Calculated properties

r²SCAN+rVV10 predicts that the band of the O-H stretch of weakly hydrogen-bonded OH bonded to Si (one mode per cell) at the reacting site before the step O-SiMe3* + GaMe3 → O-GaMe2* + SiMe4 (earlier: SiMe3(NMe2) binds at O-H and loses NMe2 as HNMe2) on (101) surface of α-cristobalite SiO₂ with 4.9 Q³ silanols/nm² (simulation cell of 1.6 nm²) (remark: not checked against measurements) has an infrared band strength per cell for out-of-plane polarisation of 1.7 km/mol.

r²SCAN+rVV10 predicts that the band of the Si-H stretch of SiH bonded to three Si (2 modes per cell) at the reacting site before the step O-H* + O-MoO2Cl* → (O)2MoO2* + HCl (earlier: MoO2Cl2 binds at O-H and loses Cl as HCl) on fully passivated Si(100)-2×1 with one OH on each dimer atom along one side of the row and one H on each along the other (simulation cell of 1.2 nm²) (remark: not checked against measurements) has an infrared band strength per cell for out-of-plane polarisation of 24 km/mol.